First-principles data

Si(100)-(2×1), with one Cl on each dimer atom, C atom (in C4H12N2Sn; bonded to 3 H and N; one of 4 alike) of reacted Sn(NMe2)4 (split into C4H12Cl2N2Sn (with Cl2 from the slab, with no bond to the surface) and 2 × C2H6N (on Si)), coverage 0.85 per nm² | PBEsol ΔSCF on r²SCAN+rVV10 geometries (remark: its lab check passed, but had no case like this; other products may be lower) | core-level C 1s binding energy (from the vacuum level of the adsorbate-free surface, calibrated to one measured line) 290.87 eV
interfacial B in the Cu(111)/N-TiN(111) coincidence interface (N-terminated TiN), 1 solute per 0.66 nm², 4:3 surface unit cell match, twist angle 30°, TiN strain -2.4% and -2.4% | PBEsol (remark: not checked against measurements; an idealized interface, with no sites tried inside the TiN) | segregation energy from an interstitial site in bulk Cu (negative if bound) (most stable site) -1.76 eV